Calculated properties

DFT (PBEsol) run on tetragonal ordered Hf0.5Ti0.5PdCuAl (P-4m2) finished: elastic constant C33 = 185.2 GPa, elastic constant C44 = 76.93 GPa, Poisson's ratio (Hill) = 0.375, longitudinal wave velocity of the polycrystalline aggregate = 5.001 km s⁻¹, transverse sound velocity v_t of the polycrystalline aggregate = 2.236 km s⁻¹, Θ_D (elastic) = 306.8 K
DFT (PBEsol) run on hexagonal Ti6PtAs2 (P-62m) finished: elastic constant C33 = 210.3 GPa, elastic constant C44 = 95.38 GPa, Poisson's ratio (Hill) = 0.283, longitudinal wave velocity of the polycrystalline aggregate = 5.939 km s⁻¹, transverse sound velocity v_t of the polycrystalline aggregate = 3.269 km s⁻¹, Θ_D (elastic) = 431.5 K
DFT (PBEsol) run on tetragonal SrLiSF (P4/nmm) finished: elastic constant C33 = 77.05 GPa, elastic constant C44 = 37.21 GPa, Poisson's ratio (Hill) = 0.240, longitudinal wave velocity of the polycrystalline aggregate = 5.312 km s⁻¹, transverse sound velocity v_t of the polycrystalline aggregate = 3.108 km s⁻¹, Θ_D (elastic) = 398.7 K
DFT (PBEsol) run on rhombohedral ordered SrS0.5Te0.5 (R-3m) finished: elastic constant C33 = 69.61 GPa, elastic constant C44 = 35.85 GPa, Poisson's ratio (Hill) = 0.239, longitudinal wave velocity of the polycrystalline aggregate = 4.212 km s⁻¹, transverse sound velocity v_t of the polycrystalline aggregate = 2.465 km s⁻¹, Θ_D (elastic) = 258.6 K
DFT (PBEsol) run on PdWP2 (P63/mmc) finished: elastic constant C33 = 320.4 GPa, elastic constant C44 = 111.8 GPa, Poisson's ratio (Hill) = 0.329, longitudinal wave velocity of the polycrystalline aggregate = 5.538 km s⁻¹, transverse sound velocity v_t of the polycrystalline aggregate = 2.793 km s⁻¹, Θ_D (elastic) = 379.8 K
DFT (PBEsol) run on rhombohedral Pb7S3Se4 (R3m) finished: elastic constant C33 = 80.52 GPa, elastic constant C44 = 49.12 GPa, Poisson's ratio (Hill) = 0.266, longitudinal wave velocity of the polycrystalline aggregate = 3.472 km s⁻¹, transverse sound velocity v_t of the polycrystalline aggregate = 1.962 km s⁻¹, Θ_D (elastic) = 216.0 K
DFT (PBEsol) run on BaCN2 (R-3m) finished: elastic constant C33 = 95.01 GPa, elastic constant C44 = 2.49 GPa, Poisson's ratio (Hill) = 0.419
DFT (PBEsol) run on CaLa2SnN (P4/mmm) finished: elastic constant C33 = 118.1 GPa, elastic constant C44 = 51.17 GPa, Poisson's ratio (Hill) = 0.232, longitudinal wave velocity of the polycrystalline aggregate = 4.725 km s⁻¹, transverse sound velocity v_t of the polycrystalline aggregate = 2.793 km s⁻¹, Θ_D (elastic) = 316.1 K
DFT (PBEsol) run on rhombohedral Zr2Au3In2 (R-3m) finished: elastic constant C33 = 126.9 GPa, elastic constant C44 = 18.67 GPa, Poisson's ratio (Hill) = 0.428, longitudinal wave velocity of the polycrystalline aggregate = 3.464 km s⁻¹, transverse sound velocity v_t of the polycrystalline aggregate = 1.231 km s⁻¹, Θ_D (elastic) = 150.8 K
DFT (PBEsol) run on tetragonal ScZr3Sn2 (P-4m2) finished: elastic constant C33 = 210.8 GPa, elastic constant C44 = 37.54 GPa, unscreened plasma energy averaged over polarisation directions = 3.154 eV, in-plane Drude plasma frequency = 3.605 eV, c-axis unscreened plasma energy = 1.961 eV, ⟨ρλ⟩ (orientational average) = 15.98 10⁻¹⁶ Ω m²
r2SCAN meta-GGA run on tetragonal MnCuAl (P4/nmm) finished: elastic constant C33 = 219.5 GPa, elastic constant C44 = 149.8 GPa, Poisson's ratio (Hill) = 0.271, longitudinal wave velocity of the polycrystalline aggregate = 6.740 km s⁻¹, transverse sound velocity v_t of the polycrystalline aggregate = 3.780 km s⁻¹, Θ_D (elastic) = 551.0 K
PBEsol+D3 run on tetragonal Ba2Sr2Bi2O (I4/mmm) finished: elastic constant C33 = 63.13 GPa, elastic constant C44 = 17.12 GPa, maximum zone-centre phonon frequency ω_max of the modelled cell = 249.7 cm^-1, Poisson's ratio (Hill) = 0.268, longitudinal wave velocity of the polycrystalline aggregate = 3.295 km s⁻¹, transverse sound velocity v_t of the polycrystalline aggregate = 1.855 km s⁻¹
r2SCAN meta-GGA run on tetragonal ordered PbS0.25Se0.75 (P4/mmm) finished: elastic constant C33 = 126.7 GPa, elastic constant C44 = 18.56 GPa, Poisson's ratio (Hill) = 0.262, longitudinal wave velocity of the polycrystalline aggregate = 3.428 km s⁻¹, transverse sound velocity v_t of the polycrystalline aggregate = 1.947 km s⁻¹, Θ_D (elastic) = 210.3 K
DFT (PBEsol) run on tetragonal ordered Hf0.5Zr0.5RuSb (P-4m2) finished: elastic constant C33 = 231.9 GPa, elastic constant C44 = 44.23 GPa, Poisson's ratio (Hill) = 0.354, longitudinal wave velocity of the polycrystalline aggregate = 4.758 km s⁻¹, transverse sound velocity v_t of the polycrystalline aggregate = 2.264 km s⁻¹, Θ_D (elastic) = 277.4 K
DFT (PBEsol) run on IrCu (P4mm) finished: elastic constant C33 = 256.9 GPa, elastic constant C44 = 144.3 GPa, unscreened plasma energy averaged over polarisation directions = 5.062 eV, in-plane Drude plasma frequency = 5.487 eV, c-axis unscreened plasma energy = 4.082 eV, ⟨ρλ⟩ (orientational average) = 8.847 10⁻¹⁶ Ω m²
DFT (PBEsol) run on tetragonal Sc2HfSnC (P4/mmm) finished: elastic constant C33 = 303.8 GPa, elastic constant C44 = 78.58 GPa, unscreened plasma energy averaged over polarisation directions = 3.641 eV, in-plane Drude plasma frequency = 3.603 eV, c-axis unscreened plasma energy = 3.718 eV, ⟨ρλ⟩ (orientational average) = 15.80 10⁻¹⁶ Ω m²
DFT (PBEsol) run on tetragonal YZrAs (P4/nmm) finished: elastic constant C33 = 194.8 GPa, elastic constant C44 = 61.20 GPa, unscreened plasma energy averaged over polarisation directions = 3.514 eV, in-plane Drude plasma frequency = 4.022 eV, c-axis unscreened plasma energy = 2.165 eV, ⟨ρλ⟩ (orientational average) = 13.34 10⁻¹⁶ Ω m²
HSEsol run on Lu4SnC2Bi (P-6m2) finished: elastic constant C33 = 181.6 GPa, elastic constant C44 = 55.06 GPa, Poisson's ratio (Hill) = 0.244, longitudinal wave velocity of the polycrystalline aggregate = 4.030 km s⁻¹, transverse sound velocity v_t of the polycrystalline aggregate = 2.346 km s⁻¹, Θ_D (elastic) = 283.5 K
HSE06 hybrid DFT run on BeCu2 (I4/mmm) finished: elastic constant C33 = 180.4 GPa, elastic constant C44 = 108.5 GPa, Poisson's ratio (Hill) = 0.290, longitudinal wave velocity of the polycrystalline aggregate = 5.620 km s⁻¹, transverse sound velocity v_t of the polycrystalline aggregate = 3.057 km s⁻¹, Θ_D (elastic) = 464.4 K
DFT (PBEsol) run on hexagonal Mg4IrAuIn2 (P-6m2) finished: elastic constant C33 = 123.1 GPa, elastic constant C44 = 29.10 GPa, Poisson's ratio (Hill) = 0.333, longitudinal wave velocity of the polycrystalline aggregate = 4.042 km s⁻¹, transverse sound velocity v_t of the polycrystalline aggregate = 2.023 km s⁻¹, Θ_D (elastic) = 249.7 K
HSE06 hybrid DFT run on hexagonal LuCuGa (P63/mmc) finished: elastic constant C33 = 109.7 GPa, elastic constant C44 = 56.65 GPa, Poisson's ratio (Hill) = 0.228, longitudinal wave velocity of the polycrystalline aggregate = 4.184 km s⁻¹, transverse sound velocity v_t of the polycrystalline aggregate = 2.484 km s⁻¹, Θ_D (elastic) = 309.8 K
DFT (PBEsol) run on tetragonal NbZr4Zn3 (P4/mmm) finished: elastic constant C33 = 138.4 GPa, elastic constant C44 = 64.80 GPa, Poisson's ratio (Hill) = 0.339, longitudinal wave velocity of the polycrystalline aggregate = 4.836 km s⁻¹, transverse sound velocity v_t of the polycrystalline aggregate = 2.386 km s⁻¹, Θ_D (elastic) = 302.3 K
DFT (PBEsol) run on Ti2Nb2N3 (I4/mmm) finished: elastic constant C33 = 580.5 GPa, elastic constant C44 = 136.0 GPa, Poisson's ratio (Hill) = 0.255, longitudinal wave velocity of the polycrystalline aggregate = 8.446 km s⁻¹, transverse sound velocity v_t of the polycrystalline aggregate = 4.847 km s⁻¹, Θ_D (elastic) = 718.1 K
DFT (PBEsol) run on ScZrIn (P63/mmc) finished: elastic constant C33 = 159.4 GPa, elastic constant C44 = 50.13 GPa, unscreened plasma energy averaged over polarisation directions = 3.535 eV, in-plane Drude plasma frequency = 2.591 eV, c-axis unscreened plasma energy = 4.907 eV, ⟨ρλ⟩ (orientational average) = 11.32 10⁻¹⁶ Ω m²
HISS run on trigonal KSrRhF6 (P312) finished: elastic constant C33 = 59.41 GPa, elastic constant C44 = 30.62 GPa, Poisson's ratio (Hill) = 0.328, longitudinal wave velocity of the polycrystalline aggregate = 4.683 km s⁻¹, transverse sound velocity v_t of the polycrystalline aggregate = 2.368 km s⁻¹, Θ_D (elastic) = 310.0 K
DFT (PBEsol) run on CaAgCl3 (P-31m) finished: elastic constant C33 = 21.56 GPa, elastic constant C44 = 2.52 GPa, Poisson's ratio (Hill) = 0.381, longitudinal wave velocity of the polycrystalline aggregate = 2.838 km s⁻¹, transverse sound velocity v_t of the polycrystalline aggregate = 1.244 km s⁻¹, Θ_D (elastic) = 141.8 K
rVV10 run on rhombohedral Hf3S2SeTe3 (R3) finished: elastic constant C33 = 40.46 GPa, elastic constant C44 = 10.37 GPa, Poisson's ratio (Hill) = 0.242
DFT (PBEsol) run on trigonal TaV2W3C3 (P3m1) finished: elastic constant C33 = 518.4 GPa, elastic constant C44 = 143.2 GPa, Poisson's ratio (Hill) = 0.257, longitudinal wave velocity of the polycrystalline aggregate = 6.162 km s⁻¹, transverse sound velocity v_t of the polycrystalline aggregate = 3.525 km s⁻¹, Θ_D (elastic) = 509.8 K
DFT (PBEsol) run on In5P4As (R3m) finished: elastic constant C33 = 120.1 GPa, elastic constant C44 = 27.11 GPa, Poisson's ratio (Hill) = 0.292, empirically predicted hardness H_V = 4.688 GPa, longitudinal wave velocity of the polycrystalline aggregate = 4.621 km s⁻¹, transverse sound velocity v_t of the polycrystalline aggregate = 2.504 km s⁻¹
DFT (PBEsol) run on hexagonal SnCo3Ge2 (P6/mmm) finished: elastic constant C33 = 324.2 GPa, elastic constant C44 = 88.25 GPa, Poisson's ratio (Hill) = 0.253, longitudinal wave velocity of the polycrystalline aggregate = 5.966 km s⁻¹, transverse sound velocity v_t of the polycrystalline aggregate = 3.433 km s⁻¹, Θ_D (elastic) = 469.1 K
rVV10 run on trigonal HfMoSe3Te (P3m1) finished: elastic constant C33 = 51.55 GPa, elastic constant C44 = 7.51 GPa, Poisson's ratio (Hill) = 0.345
rVV10 run on rhombohedral Ga2Se2Te (R-3m) finished: elastic constant C33 = 39.47 GPa, elastic constant C44 = 4.37 GPa, Poisson's ratio (Hill) = 0.363